Task: estimate the PBEsol on rescaled r2SCAN geometries result for a pair of substitutional Ti and Cl atoms on the Cu sublattice of Cu (space group #225) (108 atoms in the defect-free supercell) (remark: the same calculation in r2SCAN missed its lab check on indium's pairs in Cu and Ag).
Answer: maximum binding energy among the configurations examined (attraction positive) 0.243 eV

Q: What does r2SCAN give for the Si-F pair (Si on Al's site and F off-centre on a vacant Al site) in Al (space group Fm-3m) (108-site supercell, 4.48 Å apart, on lattice sites 4.88 Å apart, sharing 1 host neighbour, F beside 3 Al) (remark: this method missed its lab check on indium's pairs in Cu and Ag; may include binding to the vacancy beside F)?
A: The pair binding energy (positive when binding is favorable) is 0.017 eV.